{"compound": "FNO on an otherwise clean Cu(111) surface", "system": "coverage 1.14 per nm², reacted: split into F (on Cu) and NO (on Cu), 1 F-N bond opened", "method": "vdW-DF2", "minimum N-Cu distance between adsorbate N and surface Cu [Å]": 2.04}